First-principles data

BN (boron nitride) (space group P-6m2), neutral N monovacancy (V_N) (site 1 of 2), supercell size: 36 atoms by rev-vdW-DF2 → net spin magnetisation per cell 0.968 Bohr magnetons, largest local magnetic moment (spin contribution) 0.090 Bohr magnetons
C (carbon), substitutional Li impurity (Li_C) in a sheet, 2.08% Li-doped by GGA-PBE (remark: doubtful: the moment doesn't fit the electron count, so bands are partly filled on this k-mesh) → net spin magnetisation per cell 2 Bohr magnetons, largest local magnetic moment (spin contribution) 0.205 Bohr magnetons
WMoS4 (space group P-6m2), Sc substituting for W, 1 in 4 by GGA-PBEsol (remark: doubtful: the moment doesn't fit the electron count, so bands are partly filled on this k-mesh) → net spin magnetisation per cell 1.263 Bohr magnetons, largest local magnetic moment (spin contribution) 0.186 Bohr magnetons
BiInS3, Sn substituting for In in a sheet, 1 in 7 by DFT-LDA → net spin magnetisation per cell 1 Bohr magnetons, largest local magnetic moment (spin contribution) 0.222 Bohr magnetons
ordered Ge₁.₅Si₁.₅N₄ (space group Cc), neutral N monovacancy (V_N) (site 2 of 8), supercell size: 28 atoms by MS2 → net spin magnetisation per cell 1 Bohr magnetons, largest local magnetic moment (spin contribution) 0.209 Bohr magnetons
Pb₅HfTi₄O₁₅ (space group Cm), neutral Pb monovacancy (V_Pb) (site 4 of 5), supercell size: 25 atoms by r²SCAN (remark: doubtful: the moment doesn't fit the electron count, so bands are partly filled on this k-mesh) → net spin magnetisation per cell 0.566 Bohr magnetons, largest local magnetic moment (spin contribution) 0.111 Bohr magnetons
half-Heusler TaRuSb, W on the Ta site (W_Ta), 1 out of 8 by r²SCAN (remark: doubtful: the moment doesn't fit the electron count, so bands are partly filled on this k-mesh) → net spin magnetisation per cell 0.778 Bohr magnetons, largest local magnetic moment (spin contribution) 0.492 Bohr magnetons
BaSb₂O₆ (barium antimonate) (space group P-31m), neutral Sb self-interstitial (Sbᵢ), supercell size: 27 atoms by GGA-PBEsol → net spin magnetisation per cell 0.988 Bohr magnetons, largest local magnetic moment (spin contribution) 0.223 Bohr magnetons
sinoite (disilicon dinitride oxide), S on the N site (S_N), 1 out of 12 by optB88-vdW → net spin magnetisation per cell 1 Bohr magnetons, largest local magnetic moment (spin contribution) 0.467 Bohr magnetons
tetragonal BTO (space group P4mm), neutral O monovacancy (V_O) (2-fold site), supercell size: 40 atoms by PBEsol+U → net spin magnetisation per cell 2 Bohr magnetons, largest local magnetic moment (spin contribution) 0.360 Bohr magnetons
Al₇P₂As₅ (space group R3m), neutral P monovacancy (V_P) (site 1 of 2), supercell size: 56 atoms by LAK (remark: doubtful: the moment doesn't fit the electron count, so bands are partly filled on this k-mesh) → net spin magnetisation per cell 0.778 Bohr magnetons, largest local magnetic moment (spin contribution) 0.064 Bohr magnetons
ZrTiO4 (space group Pmc21), Cl substituting for O (next to 1 Ti and 2 Zr), 1 in 16 by r²SCAN → net spin magnetisation per cell 1 Bohr magnetons, largest local magnetic moment (spin contribution) 0.257 Bohr magnetons